{"formula": "GaSbP₆", "sg": "R3m", "xc": "GGA-PBEsol", "mean density of states in a window of roughly ±0.2 eV centred on EF [states/eV per atom]": 0.200}